DFT results

HSE06 with spin-orbit coupling predicts that Rb₂GeF₆ (rubidium hexafluorogermanate) [P6₃mc, No. 186] has an excess of the least direct gap over the band gap by HSE06 with spin-orbit coupling of 0.00 eV and a narrowing of HSE06's band gap by spin-orbit coupling of 0.01 eV.
HSE06 with spin-orbit coupling gives chalcopyrite copper aluminum ditelluride an excess of the least direct gap over the band gap by HSE06 with spin-orbit coupling of 0.00 eV and a narrowing of HSE06's band gap by spin-orbit coupling of 0.22 eV.
HSE06 with spin-orbit coupling predicts that β-tin selenide has an excess of the least direct gap over the band gap by HSE06 with spin-orbit coupling of 0.22 eV and a narrowing of HSE06's band gap by spin-orbit coupling of 0.03 eV.
HSE06 with spin-orbit coupling predicts that chalcopyrite zinc germanium arsenide has an excess of the least direct gap over the band gap by HSE06 with spin-orbit coupling of 0.00 eV and a narrowing of HSE06's band gap by spin-orbit coupling of 0.09 eV.
HSE06 with spin-orbit coupling predicts that AgInGeSe4 [I-4] has an excess of the least direct gap over the band gap by HSE06 with spin-orbit coupling of 0.00 eV and a narrowing of HSE06's band gap by spin-orbit coupling of 0.12 eV.
HSE06 with spin-orbit coupling predicts that BiCuP2Te6 [R-3] has an excess of the least direct gap over the band gap by HSE06 with spin-orbit coupling of 0.07 eV and a narrowing of HSE06's band gap by spin-orbit coupling of 0.24 eV.
HSE06 with spin-orbit coupling predicts that HgCd₃Se₄ [P4̄3m, No. 215] has an excess of the least direct gap over the band gap by HSE06 with spin-orbit coupling of 0.00 eV and a narrowing of HSE06's band gap by spin-orbit coupling of 0.13 eV.
HSE06 with spin-orbit coupling predicts that SnO (tin monoxide) [Cmcm, No. 63] has an excess of the least direct gap over the band gap by HSE06 with spin-orbit coupling of 0.24 eV and a narrowing of HSE06's band gap by spin-orbit coupling of 0.01 eV.
HSE06 with spin-orbit coupling predicts that BaCrO4 [Pnma] has an excess of the least direct gap over the band gap by HSE06 with spin-orbit coupling of 0.02 eV and a narrowing of HSE06's band gap by spin-orbit coupling of 0.00 eV.
HSE06 with spin-orbit coupling predicts that chalcopyrite lithium gallium telluride has an excess of the least direct gap over the band gap by HSE06 with spin-orbit coupling of 0.09 eV and a narrowing of HSE06's band gap by spin-orbit coupling of 0.31 eV.